PET-OMat-S (machine-learned potential) gives HfAg2In (P2/m) a bulk modulus B of 83 GPa.
DFT-PBEsol predicts that In2Ga3N5 (I-4m2) has a bulk modulus B of 164 GPa.
EAM (force field) predicts that FeNiCu₂ (I-4m2) has a bulk modulus B of 132 GPa.
PET-MAD-S 1.6 (machine-learned potential) predicts that Na₂AgAuF₄ (Pm) has a bulk modulus B of 65 GPa.
PET-MAD-S 1.6 (machine-learned potential) predicts that Ba₂Al₄Si₃Sn (P-4m2) has a bulk modulus B of 59 GPa.
PET-OMat-S+D3(BJ) (machine-learned potential) predicts that CsNaHgSe2 (I-4m2) has a bulk modulus B of 22 GPa.
DFT-HSE06 predicts that SrRhGa (P4/nmm) has a bulk modulus B of 37 GPa.
DFT-r2SCAN gives Ge₃P₄ (P-43m) a bulk modulus B of 63 GPa.
DFT-PBEsol gives LaNiPtGa (R3m) a bulk modulus B of 99 GPa.
DFT-HSE06 gives NiAu₃Al₈ (Pm-3m) a bulk modulus B of 116 GPa.
PET-OMAD-S (machine-learned potential) predicts that Sc₂In₃AlN₆ (Cmmm) has a bulk modulus B of 186 GPa.
PET-OMat-S (machine-learned potential) gives Sr2BN2I (R-3m) a bulk modulus B of 42 GPa.
PET-MAD-S 1.6 (machine-learned potential) gives Sc4As3Se (Cmmm) a bulk modulus B of 83 GPa.
DFT (LDA) predicts that Ca₂HgO₂Cl₂ (C2/m) has a bulk modulus B of 63 GPa.
MACE-MPA-0 (machine-learned potential) predicts that Sc₂CoPd (P4/mmm) has a bulk modulus B of 113 GPa.
SevenNet-l3i5 (machine-learned potential) gives SrCo₃O₄ (P4/mmm) a bulk modulus B of 94 GPa.
DFT-PBEsol predicts that In₂Ga₃Sb₅ (I-4m2) has a bulk modulus B of 47 GPa.
PET-MAD-S 1.6 (machine-learned potential) predicts that PbZn₃Se₂STe (Cm) has a bulk modulus B of 45 GPa.
PET-OMat-S (machine-learned potential) predicts that CaPdGa₂Si (Imm2) has a bulk modulus B of 73 GPa.
MACE-MPA-0 (machine-learned potential) predicts that Mg₂InPN₄ (Pmn2₁) has a bulk modulus B of 135 GPa.
DFT-HSE06 gives ScAg2Ga (P4/mmm) a bulk modulus B of 78 GPa.
DFT-PBEsol predicts that Co₅Al₄Ge (P4/mmm) has a bulk modulus B of 192 GPa.
DFT-PBEsol predicts that MgTlO6Cl (P312) has a bulk modulus B of 115 GPa.
vdW-DF2 gives Cs₂HgSe (Fm-3m) a bulk modulus B of 18 GPa.